DFT results

Compound, Case, Theory, Remark, Isotropic ¹⁷⁷Hf hyperfine coupling a [MHz], Axial ¹⁷⁷Hf hyperfine coupling b (A∥ = a + 2b) [MHz]
monoclinic hafnia, "lutetium-for-hafnium substitution, charge 0, spin 1/2, about C1 symmetry, nucleus: Hf with 7 O at 2.04 to 2.22 Å, 2.21 Å from the atom with the most spin", DD-PBE0 on HSE06 geometries, "a lower, rearranged state exists; the isotropic part lacks core polarization", -14.3, -0.66